| Compound | Symmetry | Theory | Permittivity at 633 nm (ε1) | Permittivity at 633 nm (ε2) |
|---|---|---|---|---|
| HfPd3In2 | Cmmm | DFT (r2SCAN) | -0.44 | 18 |
| Er5Ni3Al3Ge4 | Pmmn | DFT (r2SCAN) | 4.2 | 22 |
| BaAuSn4 | Cmcm, No. 63 | DFT (r2SCAN) | -5.2 | 26 |
| EuFe2As2 | I4/mmm | DFT (r2SCAN) | 6.3 | 19 |
| ScTiAs2 | R-3m | DFT (r2SCAN) | 6.4 | 13 |
| La3PS2 | P-3m1, No. 164 | r2SCAN+rVV10 | 1.8 | 1.4 |
| Mg2Pd4SnBi | R-3m | DFT (r2SCAN) | -0.64 | 11 |
| Ti2MoZn | P4/mmm, No. 123 | DFT (r2SCAN) | 5.9 | 31 |
| La2SnSb4 | P-4m2 | r2SCAN+rVV10 | 5.3 | 12 |
| Sc6AgAl5 | Cmmm, No. 65 | DFT (r2SCAN) | -1.9 | 25 |
| La2MgRh4As3 | P-4m2, No. 115 | DFT (r2SCAN) | 6.6 | 16 |
| MgAg3Al3 | R-3, No. 148 | DFT (r2SCAN) | 6.2 | 16 |